[WC] rhombohedral SbScF6 [R-3]: calculated smallest valence-to-conduction band gap at the same k-point = 4.277 eV
[optPBE-vdW] rhombohedral Cs-K-Au-Bi compound CsK2Au3Bi2 [R-3m]: single-crystal elastic constant C13 = 13.77 GPa, single-crystal elastic constant C33 = 35.26 GPa, single-crystal elastic constant C44 = 12.78 GPa, Voigt-Reuss-Hill Poisson ratio ν_VRH = 0.280, polycrystalline longitudinal sound velocity = 2.051 km/s, vt (polycrystal) = 1.133 km/s
[optB86b-vdW] trigonal NbSnSSe3 [P3m1]: average DOS within approximately ±0.2 eV of the Fermi level = 0.438 states/eV per atom
[DD-r2SCANH+SOC] YAlO3 [Imma], -3% uniaxial strain along [100]: calculated E_gap = 7.21 eV
[DFT-LDA] cubic Mg-Zr-Rh-In compound MgZrRhIn [F-43m]: bulk elastic modulus = 127 GPa
[DFT (r2SCAN)] monoclinic ordered Ga0.75Al0.25As0.25Sb0.5P0.25 [Pm]: minimum optical phonon frequency ω_min at the Γ point (imaginary modes negative) = 57.47 cm^-1
[r2SCAN+SOC] rhombohedral ordered PbGe0.75Sn0.25 [R3m]: calculated E_gap = 0.00 eV
[DFT (r2SCAN)] Pb3Si5 [R3m]: average DOS within approximately ±0.2 eV of the Fermi level = 0.058 states/eV per atom
[r2SCAN+rVV10] rhombohedral Sr-Cu-Zn-Ga compound SrCuZnGa [R3m]: average DOS within approximately ±0.2 eV of the Fermi level = 0.553 states/eV per atom, mean Fermi speed = 5.106 10⁵ m/s
[GW (G₀W₀@r2SCAN)] monoclinic Rb2YSbTe4 [P2/m]: calculated E_gap = 1.95 eV
[N12] cubic Ir-Cd compound IrCd2 [Fm-3m]: volume per atom = 21.1 Å³ per atom
[DFT (r2SCAN)] hexagonal Sc3Ru3BP2 [P-62m]: volume per atom = 14.1 Å³ per atom
[GFN1-xTB (tight binding)] orthorhombic In2Al2NP3 [Pmm2], uniaxial strain ε = +3% along [010]: volume per atom = 21.3 Å³ per atom
[DFT (r2SCAN)] trigonal silver gold aluminum oxide AgAuAl2O4 [P-3m1], superlattice period 2 + 2: density ρ = 7.931 g/cm^3, mean nearest-neighbour (NN) spacing = 1.967 Å, cell parameter a = 2.890 Å, unit-cell parameter c = 24.48 Å, average distance from Ag to its 2 nearest neighbors = 2.109 Å, average distance from Au to its 2 nearest neighbors = 2.117 Å
[PET-OMat-S (machine-learned potential)] tetragonal ordered Ba0.5Ca0.5Si2 [I-4m2]: volume per atom = 23.4 Å³ per atom
[DFT (r2SCAN)] Li2TaNbO6 [Amm2], +1% biaxial strain in the (001) plane, other dimensions held: strain-induced change in total energy = 1.837 meV atom⁻¹, average in-plane stress (tensile positive) = 2.059 GPa